Computed values

PBE gives a tantalum-on-niobium substitution in rhombohedral KNbO3 (1 in every 7 substituted) a ΔE_sub of -0.52 eV.